First-principles data

When the gas-phase ion-pair formation e⁻ + B(vinyl) → B⁺ + C2H3⁻ + e⁻ is calculated with PBE0-D3(BJ)//ωB97X-D3(BJ) (remark: not checked against measurements), the thermochemical threshold at 0 K is 12.33 eV. When the gas-phase DEA reaction CdBr2 + e⁻ → CdBr + Br⁻ is calculated with B2GP-PLYP-D3(BJ)//ωB97X-D3(BJ) (remark: not checked against measurements), the thermochemical threshold at 0 K is 0.13 eV. We ran PBE0-D3(BJ)//ωB97X-D3(BJ) on the gas-phase dissociative ionization e⁻ + nOctSH → CH3CH2CH2CH2CH2CH2CH2⁺ (rearranged) + CH2SH + 2 e⁻ (parent molecule: 1-octanethiol) (remark: not checked against measurements) and found that its thermochemical threshold at 0 K is 10.18 eV. We ran r2SCAN-D4//ωB97X-D3(BJ) on the gas-phase dissociative electron attachment e⁻ + SnMeEt → SnMe + C2H5⁻ (remark: not checked against measurements) and found that its thermochemical threshold at 0 K is 2.37 eV. We ran CCSD(T)//ωB97X-D3(BJ) on the gas-phase dissociative electron attachment e⁻ + AlMe3 → AlMe2 + CH3⁻ (remark: not checked against measurements) and found that its thermochemical threshold at 0 K is 3.49 eV. When the gas-phase dissociative ionization e⁻ + HfCpCl → HfCl + Cp⁺ + 2 e⁻ is calculated with CCSD(T)//ωB97X-D3(BJ) (remark: not checked against measurements; a ground state's spin is unsure), the thermochemical threshold at 0 K is 12.97 eV. When the H-loss channel forming GeH(OH)2⁻ in DEA to gaseous GeH2(OH)2 is calculated with PBE0-D3(BJ)//ωB97X-D3(BJ) (remark: not checked against measurements), the thermochemical threshold at 0 K is 1.53 eV. We ran PBE0-D3(BJ)//ωB97X-D3(BJ) on the gas-phase dissociative ionization e⁻ + Nb(O)Me3 → Nb(O)Me2 + CH3⁺ + 2 e⁻ (remark: not checked against measurements) and found that its thermochemical threshold at 0 K is 13.03 eV. When the gas-phase dissociative ionization e⁻ + SiF → Si⁺ + F + 2 e⁻ is calculated with r2SCAN-D4//ωB97X-D3(BJ) (remark: not checked against measurements), the thermochemical threshold at 0 K is 14.33 eV. When the gas-phase dissociative electron attachment e⁻ + Ni(EtCp) → Ni⁻ + EtCp is calculated with ωB97M-V//ωB97X-D3(BJ) (remark: not checked against measurements), the thermochemical threshold at 0 K is 1.75 eV. We ran ωB97M-V//ωB97X-D3(BJ) on the gas-phase dissociative ionization e⁻ + ZnMe(Me-amd) → ZnMe⁺ + Me-amd + 2 e⁻ (Me-amd: N,N'-dimethylacetamidinato) (remark: not checked against measurements) and found that its thermochemical threshold at 0 K is 10.91 eV. When the reaction PO2Cl(g) + e⁻ → POCl⁺(g) + O(g) + 2e⁻ is calculated with r2SCAN-D4//ωB97X-D3(BJ) (remark: not checked against measurements), the thermochemical threshold at 0 K is 15.80 eV. We ran r2SCAN-D4//ωB97X-D3(BJ) on the gas-phase dissociative ionization e⁻ + SiCpMe3 → SiMe3 + Cp⁺ + 2 e⁻ (remark: not checked against measurements) and found that its thermochemical threshold at 0 K is 11.16 eV. When the gas-phase dissociative electron attachment e⁻ + WOCl4 → WOCl3⁻ + Cl is calculated with B2GP-PLYP-D3(BJ)//ωB97X-D3(BJ) (remark: not checked against measurements), the thermochemical threshold at 0 K is 0.76 eV. We ran r2SCAN-D4//ωB97X-D3(BJ) on the gas-phase dissociative ionization e⁻ + Ga(SiMe3)Cl2 → GaCl2⁺ + SiMe3 + 2 e⁻ (remark: not checked against measurements) and found that its thermochemical threshold at 0 K is 11.24 eV. We ran ωB97M-V//ωB97X-D3(BJ) on the gas-phase reaction e + MoF3(NH2) → NH2⁺ + MoF3 + 2e (remark: not checked against measurements) and found that its thermochemical threshold at 0 K is 13.98 eV.